Calculated properties

Task: estimate the HSE06 hybrid DFT result for Ni on Sc's site in ScAl7N8 (space group Cm) (an ordered alloy).
Answer: nearest-neighbour Ni–N distance, charge state +1 1.88 Å, Δr(Ni) from the lattice site, q = +1 0.02 Å, nearest-neighbour Ni–N distance, charge state 0 1.92 Å, Δr(Ni) from the lattice site, q = 0 0.05 Å, nearest-neighbour Ni–N distance, charge state -1 2.00 Å and Δr(Ni) from the lattice site, q = -1 0.05 Å

Q: What does HSE06 hybrid DFT give for Ni on B's site in BN (space group F-43m)?
A: The nearest-neighbour Ni–N distance, charge state +1 is 1.76 Å, the Δr(Ni) from the lattice site, q = +1 is 0.01 Å, the nearest-neighbour Ni–N distance, charge state 0 is 1.78 Å, the Δr(Ni) from the lattice site, q = 0 is 0.00 Å, the nearest-neighbour Ni–N distance, charge state -1 is 1.80 Å and the Δr(Ni) from the lattice site, q = -1 is 0.08 Å.